Calculated properties

* Nb₂Ta₆Ti (#164): r²SCAN density of states within about 0.2 eV of the Fermi level 1.360 states/eV per atom
* PbHfSn₂O₆ (#99): HSE06 calculated smallest direct gap 3.349 eV